Calculated properties

0.5 ML O(3-fold hollow)/W(110)-(2×1), S atom (in SH; bonded to H, and to 3 W of the surface) of the adsorbed product of the step H2S → SH* + H* (H2S dissociates at a bond to H), surface coverage 0.88 nm⁻² by r²SCAN ΔSCF on r²SCAN+rVV10 geometries (remark: its lab check passed, but had no case like this; the product may have lower forms) -> core-level S 2p3/2 binding energy (from the Fermi level, calibrated to one measured line) 162.34 eV